First-principles data

Q: What does PET-OMat-S (machine-learned potential) give for tetragonal HfPd2Ag (P4/mmm, No. 123)?
A: The cell volume per atom is 17 A^3/atom.

Task: estimate the SevenNet-0 (machine-learned potential) result for rhombohedral CsSrCaO6I (R3, No. 146).
Answer: cell volume per atom 17 A^3/atom

Q: What does r2SCAN+D3(BJ) give for monoclinic HfS2Cl2 (C2/m, No. 12)?
A: The cell volume per atom is 23 A^3/atom.

Q: What does DFT-PBEsol give for tetragonal Cu2PSe4 (I-42m, No. 121)?
A: The cell volume per atom is 22 A^3/atom.